Calculated properties

When the (001) surface of CaLa3Ga4 (space group Pmmn) is calculated with DFT (PBEsol), the surface energy per unit area is 0.52 J/m^2.
When a Li4Pr2BeSiO8(103) slab (space group P-42m, #111) is calculated with r2SCAN meta-GGA, the surface energy per unit area is 1.12 J/m^2.
We ran DFT (PBEsol) on the (10-11) surface of Pd8InB (space group P3m1) and found that its surface energy per unit area is 1.59 J/m^2.
When a Cs8Pb7HgBr24(001) slab (space group P-1, #2) is calculated with r2SCAN+rVV10, the surface energy per unit area is 0.22 J/m^2.
When a RuTeS(201) slab (space group P213, #198) is calculated with r2SCAN+rVV10 (remark: may be polar), the surface energy per unit area is 1.51 J/m^2.
When a Ta3Al2C(110) slab (space group P4132, #213) is calculated with r2SCAN meta-GGA, the surface energy per unit area is 2.51 J/m^2.
When the (131) surface of HfZr2C2 (space group C2/c) is calculated with r2SCAN meta-GGA, the surface energy per unit area is 1.90 J/m^2.
We ran r2SCAN meta-GGA on a WC-type niobium mononitride(10-10) slab and found that its surface energy per unit area is 2.88 J/m^2.